Computed values

formula	space group	system	functional	remark	result
Ti3Se	Cmcm	-	DFT (r2SCAN)	-	density of states within about 0.2 eV of the Fermi level 0.705 states/eV per atom; shear modulus (Hill average) 67.88 GPa; Young's modulus (Hill average) 174.5 GPa; Poisson's ratio (Hill average) 0.285; longitudinal speed of sound in a polycrystal 6.309 km/s; transverse speed of sound in a polycrystal 3.459 km/s
Mg4La2PtCd	Amm2	-	N12	-	density of states within about 0.2 eV of the Fermi level 0.660 states/eV per atom
Sc2Cu2Ga	P4/mbm	+2.4% uniaxial strain parallel to [110]	AM05	doubtful	density of states within about 0.2 eV of the Fermi level 0.734 states/eV per atom
Mn3Co3Ni2	Immm	+3% biaxial strain in the (100) plane	DFT (PBEsol)	-	density of states within about 0.2 eV of the Fermi level 1.142 states/eV per atom; spin polarisation near the Fermi level 25.97 %; largest spin moment on one atom 2.774 μB; energy relative to the unstrained cell 7.125 meV/atom; mean in-plane stress, positive in tension 3.653 GPa
Pt5Li4	I4/mmm	-	DFT (r2SCAN)	-	density of states within about 0.2 eV of the Fermi level 0.529 states/eV per atom
HfTiMo2N2	Pm	[001], [010] shear strain component = +6.75%	hybrid DFT (HSE06)	-	density of states within about 0.2 eV of the Fermi level 0.329 states/eV per atom
V4Al3	I4/mmm	-	DFT (PBEsol)	-	density of states within about 0.2 eV of the Fermi level 0.614 states/eV per atom
In3AuSb4	P4/mmm	-	DFT (PBEsol)	-	density of states within about 0.2 eV of the Fermi level 0.519 states/eV per atom